Simulation summary

## RhCu5 (R32), (10-10) surface, 7.6 Å film
GAM results
remark: doubtful: it includes the strain energy of another functional's geometry
surface energy γ: 1.64 J m-2